| crystal | symmetry | case | functional | remark | result |
|---|---|---|---|---|---|
| rhombohedral MoMg$_{3}$O$_{6}$ (10$\bar{1}$0) surface | R3, no. 146 | against: water | r2SCAN+rVV10 | - | ionization energy (IE) calculated with a semilocal XC functional 6.03 eV; electron affinity E$_{ea}$ calculated with a semilocal XC functional 3.22 eV |
| rhombohedral HoKTe$_{2}$ | R$\bar{3}$m, no. 166 | - | HSE | 4f levels left out | theoretical min. direct gap 3.05 eV; theoretical E$_{g}$ (with SOC) 1.65 eV |
| orthorhombic Rh$_{2}$CaSi (011) surface | Pnma, no. 62 | - | r²SCAN | - | electron work function 2.77 eV |
| melilite-type MgBa$_{2}$Ge$_{2}$O$_{7}$ | - | - | r2SCAN+U, scaled to measurement | - | Mn²⁺ emission energy (r2SCAN+U) 2.34 eV |
| Zn3BeTe4 | P-43m | - | r2SCAN+rVV10 | - | modulus of rigidity 28 GPa; Young's modulus E 72 GPa |
| rhombohedral GaSbTe$_{2}$ | R3m, no. 160 | - | r2SCAN+rVV10 | - | atomic volume 31.1 Å^3/atom |
| tetragonal Ta$_{2}$HfN (001) surface | P4/nmm, no. 129 | - | GGA-PBEsol | - | γ$_{surf}$ 2.11 J m⁻² |
| orthorhombic Al$_{4}$Au$_{5}$ | Immm, no. 71 | - | r²SCAN | - | net magnetization 0.00 μB per atom |
| rhombohedral GaZn$_{2}$Co$_{4}$Ge | R$\bar{3}$m, no. 166 | - | r²SCAN | - | ρ 9.17 g cm⁻³; energy relative to competing phases 44 meV atom⁻¹; cohesive energy 3.63 eV/atom; total density of states (TDOS) at E$_{F}$ 0.31 per eV per atom |
| TiRh4 | I4/m | - | r²SCAN | - | net magnetization 0.00 μB per atom |
| cubic NbTi$_{3}$N$_{4}$ | Pm$\bar{3}$m, no. 221 | - | r²SCAN | - | ρ 6.17 g cm⁻³; energy relative to competing phases 61 meV atom⁻¹; cohesive energy 6.69 eV/atom; total density of states (TDOS) at E$_{F}$ 0.43 per eV per atom |
| hexagonal BeHfSi | P6$_{3}$/mmc, no. 194 | - | r²SCAN | - | ρ 8.52 g cm⁻³; energy relative to competing phases -89 meV atom⁻¹; cohesive energy 5.63 eV/atom; total density of states (TDOS) at E$_{F}$ 0.12 per eV per atom |